First-principles data

[r²SCAN] ordered MgNi₅As₁.₅P₀.₅ (C2, No. 5): average distance between P and its 7 nearest neighbours = 2.247 Å, average distance between As and its 7 nearest neighbours = 2.340 Å